compound, case, theory, remark, stable charge with the Fermi level at the VBM of amorphous Si3N4 [e], stable charge with the Fermi level at the CBM of amorphous Si3N4 [e]
a Si dangling bond (backed by three N) with As in place of the Si near the interface of SiO2 on Si3N4, 2.0 Å into the amorphous Si3N4 from interface 1, TASK, one site in one model; shallow levels aren't counted; the defect moves or rebonds away from this site, 0.00, -2